Compound & Space group & Case & Theory & Remark & Result \\
\hline
VNi4S4 & I-42m & - & r²SCAN+rVV10 & - & computed band gap 0.00 eV \\
1T-ZrSe2 & P-3m1 & at 0.5 GPa & rVV10 & - & VRH shear modulus G 24.28 GPa; aggregate Young's modulus Y (VRH) 60.31 GPa; second-order elastic constant C11 108.5 GPa; second-order elastic constant C12 25.34 GPa; second-order elastic constant C13 14.31 GPa \\
Mo2Co & I4/mcm & - & PET-OMat-S (machine-learned potential) & - & volume per atom 14.0 Å³ per atom \\
Ti3ZnN2 & P6_3/mmc & - & r2SCAN & - & computed band gap 0.00 eV \\
B2NSb & - & two-dimensional crystal & LDA & - & electron affinity 4.65 eV \\
LaY3As4 & Cmmm & - & TM & - & electronic DOS in a window of about ±0.2 eV centered on the Fermi energy 0.102 states/eV per atom \\
Sr6FeCoC8 & P-1 & on the lattice of Ba6FeCoC8 & PBEsol+DMFT & - & maximum long-time d-shell magnetic moment in the paramagnetic phase 1.213 Bohr magnetons; largest instantaneous d-shell magnetic moment 1.822 Bohr magnetons; quasi-particle mass in units of the bare band mass 2.275 \\
Sr2Sc2O5 & P4/mmm & -3% uniaxial strain along [100] & PBEsol & - & computed Eg^dir 2.129 eV \\
A15 V3Pb & - & - & r2SCAN & without LO-TO splitting & highest Γ-point phonon frequency 238 cm-1 \\
Nb3Ru4Sn & R-3m & - & WC & doubtful: the average over energy may be far from the value at the Fermi level itself, and can even change the other way & electronic DOS in a window of about ±0.2 eV centered on the Fermi energy 1.210 states/eV per atom \\
TaSn3SSe7 & P3m1 & - & LDA & - & ΔEf -0.44 eV per atom \\
MnTiF6 & P-1 & -3% biaxial strain in the (010) plane, other dimensions held & PBEsol & - & largest single-site spin moment (m_max) 4.242 Bohr magnetons; strain energy 5.000 meV atom⁻¹; avg. in-plane stress (+ = tension) -2.040 GPa \\
MgHg2Zn3Te6 & P3m1 & - & evGW0@PBEsol & - & computed Eg^dir 1.071 eV \\
NiN4H6O4 & C2/m & at 4 GPa & revPBE0 & - & computed band gap 4.17 eV \\
Hf2CTe & P6_3/mmc & - & rSCAN & - & volume per atom 17.5 Å³ per atom \\
Ag2ZnSiS4 & Pc & - & HSE06 & - & me* 0.23 mₑ \\